Computed values

We ran rev-vdW-DF2 on (CH3)3CNH2 adsorbed on Mo(110) precovered with 1.7 PhEt per nm² (1.75 nm² cell, PhEt: ethylbenzene) (remark: this method missed its lab check on clean surfaces; the search may have missed a lower arrangement of the layer; the clean surface's cell may differ in width) and found that its adsorption energy difference from the bare surface (positive if weaker) is 0.21 eV. When an O atom (bonded to 2 In and 1 Ga; 3.66 Å from the defect) at interstitial H (charge -1; as a hydroxyl; nearest metals Ga at 2.3 Å, Ga at 2.6 Å, In at 2.7 Å, Ga at 2.8 Å and Ga at 3.1 Å) in amorphous In-Ga oxide (In:Ga = 1:5) is calculated with LAK on r2SCAN geometries (remark: such values missed their lab check; a learned potential made the glass; metals trap two of the electrons, and in HSE06 such forms are almost never as stable as charge +1), the C_Q(¹⁷O) is 3.88 MHz.